{"compound": "amorphous InGaZnO4 (cooled at 270 K/ps)", "system": "Zn atom (bonded to 3 O and 1 H; to 4 O without the defect; 1.97 Å from the defect) at an O vacancy holding one H (charge -1; as H on metal; the missing O was bonded to 1 In, 1 Ga and 2 Zn; nearest metals Ga at 1.9 Å, In at 2.2 Å, Zn at 2.2 Å, Zn at 2.7 Å and Zn at 3.6 Å)", "method": "HSE06 on r2SCAN geometries", "remark": "such values missed their lab check; a learned potential made the glass; it may ionize in a larger cell; metals trap two of the electrons, and in HSE06 such forms are almost never as stable as charge +1", "⁶⁷Zn quadrupole coupling C_Q (eQV_zz/h) [MHz]": -36.2}
{"compound": "amorphous In-Zn-O with In:Zn = 1:3", "system": "Zn atom (bonded to 5 O; 3.76 Å from the defect) at an O vacancy (charge +2; the missing O was bonded to 1 In and 3 Zn; nearest metals Zn at 1.9 Å, In at 2.6 Å, Zn at 2.7 Å, Zn at 2.7 Å and Zn at 3.1 Å)", "method": "HSE06 on r2SCAN geometries", "remark": "such values missed their lab check; a learned potential made the glass", "⁶⁷Zn quadrupole coupling C_Q (eQV_zz/h) [MHz]": 14.2}